DFT results

At the r2SCAN+rVV10//rev-vdW-DF2 level, the reaction Pt(CH3)2(CO)* → Pt(CH3)2* + CO* on Pt(111) (remark: this method puts whole depositions too far uphill) shows a reaction energy (each species adsorbed separately) of -0.27 eV.